TiSnSe4, ultrathin sheet by HSE06 (remark: doubtful: this k-mesh is coarse for a metal) -> workfunction 5.8 eV